Calculated properties

At the r²SCAN+rVV10 level, GaAl5As4Sb2 in P1 shows a calculated maximum bandgap in the neighbourhood of the Fermi energy of 1.131 eV and a calculated energy gap between occupied and unoccupied states of 1.131 eV. At the MACE-MPA-0 (machine-learned potential) level, Si substituting for Ga in a sheet of GaSe (under +2% of biaxial strain in its plane, 1 in 18) shows an energy of substitution of 0.85 eV. At the PBE level, Cd4SSe2Te in Pmm2 shows a vt (polycrystal) of 1.688 km/s and a Debye temperature ΘD from the average sound velocity of 181.2 K. At the PBE level, the (001) surface of orthorhombic GeNi in Pnma (film 5.7 angstroms in thickness) shows an electron work function of 4.30 eV.